cubic V3Sn(110)/c-BN(110) junction / r²SCAN+rVV10 (remark: this method failed a lab check: work of separation) / work of separation: 3.26 J/m²